| Compound | Symmetry | System | Functional | Remark | Result |
|---|---|---|---|---|---|
| α-cristobalite SiO2(101) with 4.9 single silanols per nm² | - | band of the Hf-O stretch of OH bonded to Hf (mixed with the bend of OH bonded to Hf; one mode per cell) at the reacting site before the step O-HfCl(OH)2* + H2O → O-Hf(OH)3* + HCl (earlier: HfCl4 binds at O-H and loses Cl as HCl, then H2O replaces the grafted group's Cl with OH, releasing HCl (twice)), 1.6 nm² cell | rev-vdW-DF2 | - | ⟨d⟩ of the stretching bonds 1.982 angstrom |
| otherwise hydrogen-covered germanium (001)-(2×1) surface | - | reaction Br* + H* → HBr(g) (recombinative desorption) at the two atoms of one dimer (Ge-Br and Sn-H), 2.56 nm² simulation cell | r2SCAN+rVV10 | not checked against measurements | reaction energy with products at infinite separation 1.92 eV; reaction energy ΔE before by-product desorption, products adsorbed 1.56 eV; E_des (product) 0.36 eV |
| Mn on the Al site at the coincidence interface between IrAl(110) and Ta-terminated TaN(0001) in the WC structure | - | solute occupying the most open Al site, one per 1.14 nm², surface cells matched 9:16, rotated by 5.9°, TaN strained -0.4% and -4.2% | DFT-r2SCAN | not checked against measurements; an idealized interface, with no sites tried inside the TaN | ΔE_seg from a substitutional site in bulk IrAl (negative = attractive) 0.19 eV |
| tetragonal rutile stannic oxide | - | carbon on the oxygen site (C_O), net charge -1, 1 unpaired e⁻, 1E20 defects/cc, temperature 300 K, relaxation-time approx., free-carrier scattering omitted | PBEsol (partly with r2SCAN force constants) + T-matrix and Boltzmann transport | the same calculation in r2SCAN missed its lab check on dopants that give free carriers; the defect's scattering is probably a little low; leaves out scattering by the defect's spin or reorientation | upper cutoff frequency for 50% of the cumulative phonon thermal conductivity 2.8 THz; mean free path below which phonons carry 50% of the heat 64 nm |
| β-ZrF4(100) with one added ZrF4 unit | - | reaction Zr(CF3COO)3* + F* → ZrF(CF3COO)3(g) at the added Zr atom (originally bonded to 6 F), 1.54 nm² cell | ωB97M-V//r2SCAN+rVV10 | not checked against measurements | energy change on desorption of the etch product 3.75 eV |
| Si(111) surface with each topmost Si atom bonded to one Br atom | - | etch step (*Si)3SiBr + HF(g) → (*Si)2SiBrF + *SiH (HF breaking the Si-Si back bond), lateral cell size: 1.15 nm² | HSE06-D3(BJ)//r2SCAN+rVV10 | not checked against measurements | energy of adsorption before reaction (negative = favourable) -0.17 eV; reaction energy ΔE at the best site identified (product minus isolated reactants) 0.78 eV |
| 4H-silicon carbide | P63mc | aluminum on the carbon site (Al_C), 4H, Al on the C(h) site, off-center (interstitial–vacancy-like), q = +4, 1 unpaired electron, 1×10²⁰ cm⁻³, no free-carrier scattering | HSE06 (partly with r2SCAN force constants) + T-matrix and Boltzmann transport | the same calculation in r2SCAN missed its lab check on dopants that give free carriers; leaves out scattering by the defect's spin or reorientation; rough, as its electronic state depends on the k-points | mean inverse phonon lifetime at 2 THz from the defect mass difference alone 0.021 ns⁻¹; mean inverse phonon lifetime at 3 THz from the defect mass difference alone 0.11 ns⁻¹; mean inverse phonon lifetime at 4 THz from the defect mass difference alone 0.38 ns⁻¹; mean inverse phonon lifetime at 6 THz from the defect mass difference alone 2.5 ns⁻¹; mean inverse phonon lifetime at 8 THz from the defect mass difference alone 16 ns⁻¹; mean inverse phonon lifetime at 12 THz from the defect mass difference alone 11 ns⁻¹ |
| amorphous In-Ga-Zn oxide (In:Ga:Zn = 3:2:1) | - | O atom (bonded to 1 In, 1 Ga and 2 Zn; 2.81 Å from the defect) at an O vacancy with one H 2.8 Å away (charge -1; as H on metal; the missing O was bonded to 4 In; the metals nearest to the vacant site are In at 1.7 Å, In at 2.0 Å, In at 2.2 Å, In at 2.4 Å and Ga at 3.4 Å) | DFT-r2SCAN | such values missed their lab check; a learned potential made the glass; it may ionize in a larger cell; metals trap two of the electrons, and in HSE06 such forms are almost never as stable as charge +1 | ¹⁷O quadrupole coupling constant (C_Q) 3.66 MHz; quadrupolar asymmetry parameter η_Q 0.73 |
| H-covered In0.5Ga0.5P(001)-2×2 | - | band of the P-H stretch of PH bonded to Ga, In and P (one mode per cell) at the reacting site before the step PH3(g) + H* → PH2* + H2(g) (at a surface P atom; with one H on each dimer), 1.3 nm² cell | rev-vdW-DF2 | not checked against measurements | integrated IR absorption intensity per cell, polarised along the surface normal 2.5 km/mol |
| polar orthorhombic (Pca21) Hf0.5Zr0.5O2 with Sn on 6.25% of the cation sites | - | (001) film, equibiaxial strain -2%, one SQS realization (Hf15Zr15Sn2O64), lowest unconstrained path found for polarization switching in 32 f.u. | r2SCAN+rVV10 | not checked against measurements; the path passes a structure below both polar states | energy barrier for polarization reversal 31.2 meV per formula unit |
| Cl atom on Si-terminated PtSi(011) with axes b < a < c and an existing Cl coverage of 5.1 nm⁻² | - | periodic surface cell of 1.58 square nanometres | rev-vdW-DF2 | the surface itself rearranges; the layer rearranges into a higher form than its reference, and a lower one may exist | nearest-neighbour Cl_ads–Si_surf distance 2.06 angstrom |
| pristine β-Ga2O3(010) | - | surface Ga atom (bonded to 5 O; 1.7 Å below the adsorbate-free surface's top heavy atom) beside reacted GaMe3 (split into C2H6Ga (on O) and CH3 (on Ga)), surface coverage 0.73 nm⁻² | r2SCAN ΔSCF on r2SCAN+rVV10 geometries | its lab check passed, but had no case like this; the surface is metastable, as it has a lower form; other products may be lower | Ga 2p3/2 CLS relative to the substrate component 0.35 eV; initial-state contribution to the Ga 2p3/2 core-level shift relative to the substrate peak 0.38 eV; core-hole screening contribution to the Ga 2p3/2 BE shift relative to the substrate signal -0.03 eV |
| hafnia | Pca21 | scandium on the hafnium site (Sc_Hf), μ_tot(q = +1) = 2 μB, μ_tot(q = 0) = 1 μB | DFT-r2SCAN | the same atoms are lower as another defect; one charge would lose its carrier to a band; the host itself traps this carrier about as well; this method missed its lab check | (0/+) thermodynamic transition level above the valence band edge -0.10 eV; (0/+) thermodynamic transition level below the conduction band edge 5.03 eV |
| Si diffusion toward the bulk at the (100) face of Ni in its ferromagnetic state | - | 1.8 Si atoms/nm², from the most stable surface site to the most stable site 2.15–4.3 Å below the surface | BEEF-vdW on rescaled rev-vdW-DF2 geometries | not checked against measurements; the saddle leads to a state with a displaced host atom | ZPE-uncorrected overall barrier 2.98 eV |
| gallium(III) phosphide | - | mercury on the gallium site (Hg_Ga), lowest-energy structure taken separately for each charge | DFT-r2SCAN | not checked against measurements | principal value of the isotropic elastic dipole tensor, P, for q = -1 and E_F = E_VBM (positive = expansive) 4.5 eV |
| bare AlN(10-10) | - | Hf atom (in C9H17HfN2; bonded to 2 N and 5 C, and to 2 N of the surface) of reacted HfCp(NMe2)3 (split into C9H17HfN2 (on Al and N) and C2H6N (on Al)), coverage 0.59 per nm² | HSE06 ΔSCF on r2SCAN+rVV10 geometries | not checked against measurements; other products may be lower; less sure, as electrons probably drifted into a level that the hole pulls down; less sure for a transition metal in a compound | Hf 4f7/2 core-electron binding energy shift (ΔCEBE) from Hf attached to 3 N and 5 C in gaseous (C5H5)Hf[N(CH3)2]3 1.20 eV |
| amorphous Ga-Zn oxide (Ga:Zn = 1:1) | - | interstitial H (charge 0; as H on metal; nearest metals Zn at 1.7 Å, Zn at 2.4 Å, Ga at 2.6 Å, Zn at 2.9 Å and Ga at 3.0 Å) | DFT-HSE06 | not checked against measurements; a learned potential made the glass | ΔE vs. mean of neighbouring charge states (positive if this form is never stable, hydride at -1 only) 1.94 eV |
| anatase TiO2:In (2 In replacing Ti, 1 O vacancy, 12-formula-unit cell) | - | minimum-energy configuration among those examined, symmetry P1, at zero applied stress, ideal anatase axes ordered a ≤ b | r2SCAN+rVV10 | this method missed its lab check | c-axis soft-mode contribution normalized to the c-axis ionic dielectric constant 0.08 |
| β-Si3N4 | P63/m | C on Si's site, net spin 1 μB at charge +1 and 0 μB at charge 0 | DFT-HSE06 | - | offset ΔQ of the potential energy curve minima for charge states +1 and 0 3.86 amu^½ Å; peak atomic displacement for the +1/0 charge-state pair 0.67 angstrom |
| interstitial carbon near the interfaces of SiO2 with the two polar faces of 4H-SiC (model 3) | - | 0.6 Å into the amorphous SiO2 from interface 2, the C face, (000-1), of 4H-SiC against SiO2, bonded to 1 C + 1 O at charge +2, bonded to 1 C + 1 H + 2 Si at charge -2 | DFT-r2SCAN | one site in one model; shallow levels aren't counted; includes a wider rearrangement of the stack; the defect moves or rebonds away from this site | trap charge state in equilibrium with E_F at E_v of 4H-SiC 1 e; stable defect charge in the n-type limit (E_F = E_CBM) of 4H-SiC -1 e |
| amorphous indium gallium zinc oxide with an atomic ratio of In:Ga:Zn = 4:1:1 | - | In atom (bonded to 6 O; 3.81 Å from the defect) at interstitial H (charge +1; as a hydroxyl; nearest metals In at 2.6 Å, In at 2.7 Å, In at 2.7 Å, In at 3.0 Å and In at 3.1 Å) | LAK on r2SCAN geometries | such values missed their lab check, which had only other elements; a learned potential made the glass | C_Q (e²qQ/h) of ¹¹⁵In -199 MHz |
| IGZO | P2/m | defect pair of tungsten on the indium site and a vacancy on the indium sublattice (W_In–V_In), Ga and Zn ordered in rows, charge -1, spin 1/2, on the In site with 6 O at a mean 2.19 Å and the In site with 6 O at a mean 2.19 Å, about C1 symmetry, nucleus: In with 6 O at 2.15 to 2.25 Å, 3.35 Å from the atom with the most spin | PBEsol on HSE06 geometries | sensitive to the k-mesh; the isotropic part lacks core polarization | A_iso(¹¹⁵In) 773 MHz; axial hyperfine parameter b for indium-115 (with A∥ = a + 2b) 4.77 MHz |
| SiBr2I2 adsorbed on silicon-terminated ZrSi2(021) (lattice axes c < a < b) | - | - | rev-vdW-DF2 | this method missed its lab check on binding energies; some starts fell apart, so it may be short-lived | harmonic Gibbs free energy of adsorption at 10 Pa and 200 °C 0.46 eV; harmonic Gibbs free energy of adsorption at 10 Pa and 300 °C 0.73 eV; harmonic Gibbs free energy of adsorption at 10 Pa and 400 °C 0.99 eV |
| splitting of the germanium–oxygen bond of Ge(OH)3-OSiH3, a cluster mimicking the oxide formed from SiGe, by a water molecule in aqueous solution | - | no further explicit solvent waters, etchant at 1 M, associative alternative path, not the lowest located | r2SCAN-D4/SMD//B3LYP-D4 | this method missed its lab check | ΔG‡ at 25 °C (maximum rise in G from the reactants or any prior minimum) 92.9 kJ/mol |
| anatase titania | - | nickel on the titanium site (Ni_Ti), charge +2, spin 1, about C2 symmetry, nucleus: O with 3 Ti at 1.91 to 2.00 Å, 2.72 Å from the atom with the most spin, mean of 2 alike | DFT-HSE06 | a lower, rearranged state exists | isotropic hyperfine parameter a for ¹⁷O -3.87 MHz; electron–nuclear dipolar coupling constant T for ¹⁷O (A∥ = A_iso + 2T) -3.10 MHz; oxygen-17 quadrupole coupling constant (QCC) -1.21 MHz; electric field gradient asymmetry parameter 0.89; Voronoi spin population of the atom 0.034 electrons; s-orbital spin population in the atom's PAW sphere 0.001 electrons |
| ring opening of SiH2(SiH2)4 (an amorphous Si cluster model) by OH⁻ in aqueous solution at the Si-Si bond of SiH2-SiH2 | - | 3 extra explicit H2O, [etchant] = 1 M, associative pathway | ωB97M-V/SMD//B3LYP-D4 | this method missed its lab check | relative electronic energy of the pre-reactive complex (separated reactants set to zero) -38.2 kJ/mol; electronic energy of the Si–O bond-forming first transition state with respect to the separated reactants -31.2 kJ/mol; electronic energy change from the separated reactants to the first intermediate (adduct) -47.4 kJ/mol; ΔE‡_elec (separated reactants → TS2, Si–Si bond rupture) -12.8 kJ/mol; electronic energy of the bond-cleaved second intermediate (new substituent at the center) measured from the reactants at infinite separation -56.4 kJ/mol; electronic energy change from the separated reactants to transition state 3 (hydrogen transfer) -31.1 kJ/mol |
| TS3 of OH⁻ attack on the Si-Si bond of the silicon cluster model SiH(SiH3)2-SiH3 in aqueous solution | - | no further explicit waters, etchant at 1 mol/L, associative path; at this point: H transfer | B3LYP-D4/C-PCM | - | Si–Si(leaving group) distance 4.008 angstrom; magnitude of the unstable-mode frequency 1155 1/cm |
| hexagonal lanthana | - | manganese on the lanthanum site (Mn_La), charge -1, spin 5/2, about C3v symmetry, nucleus: Mn with 4 O at 2.08 to 2.15 Å, part of the defect and with the most spin | DD-PBE0 on HSE06 geometries | transition-metal guests' couplings missed their lab check; the orbital term is left out, and may be large | ⁵⁵Mn isotropic hyperfine coupling constant -115 MHz; dipolar part T of the ⁵⁵Mn hyperfine interaction (A∥ = a_iso + 2T) -1.80 MHz |
| HZO | Pc | defect pair of nitrogen on the oxygen site and scandium on the hafnium site (N_O–Sc_Hf), chemically ordered alloy, most stable configuration at every charge state | DFT-HSE06 | the supercell may bias an open shell's anisotropy; its two charges lie on unlike sites or axes; not checked against measurements | (+1/0) charge transition level above the VBM at -1.5% hydrostatic volume change 2.065 eV; (+1/0) charge transition level above the VBM at +1.5% hydrostatic volume change 2.079 eV; CTL (+1/0) referenced to the valence band edge, -2% in-plane biaxial strain on (001) 2.045 eV; thermodynamic transition level ε(+1/0) relative to the valence band maximum, uniaxial stress along [100] giving -1% strain 2.036 eV; thermodynamic transition level ε(+1/0) relative to the valence band maximum, uniaxial stress along [100] giving +1% strain 2.100 eV |
| α-In2Se3-type In2S3 bilayer with AcBbA BcCaB stacking and the fourfold-coordinated cations of both layers next to the interface | - | under a normal load of 4 GPa, stacking sequence read from the bottom, uppercase = anion | DFT (LDA) | not checked against measurements; a layer's own planes slip at some shifts, so it may keep its form only by symmetry | interlayer distance between facing atomic planes 2.431 angstrom; potential step ΔV (upper minus lower vacuum) 17.2 mV; ω_shear (rigid layers) 27.5 1/cm; rigid-layer breathing mode frequency 46.3 1/cm; average electrostatic potential at the top-layer atoms relative to the bottom-layer atoms 19.1 mV |
| amorphous indium gallium zinc oxide with an atomic ratio of In:Ga:Zn = 1:2:1 | - | O atom (bonded to 2 In and 1 Ga; 3.62 Å from the defect) at interstitial H (charge -1; as a hydroxyl; nearest metals Ga at 2.4 Å, Ga at 2.5 Å, In at 3.1 Å, Ga at 3.3 Å and Ga at 3.3 Å) | HSE06 on r2SCAN geometries | such values missed their lab check; a learned potential made the glass; metals trap two of the electrons, and in HSE06 such forms are almost never as stable as charge +1; includes a lasting rearrangement of the glass | ¹⁷O quadrupole coupling constant (C_Q) 4.73 MHz |
| the reaction SiHCl3* → SiHCl2* + Cl* on Si-terminated C54-TiSi2(111) precovered with 17.6 Ti per nm² | - | 1.36 nm² cell | RPBE//rev-vdW-DF2 | the program warned about an electronic state; the path may rise further; only an estimate, as no saddle converged; a reactant or product has no intact minimum; further bonds break past the saddle | transition-state energy referenced to the vapor-phase reactant 0.23 eV |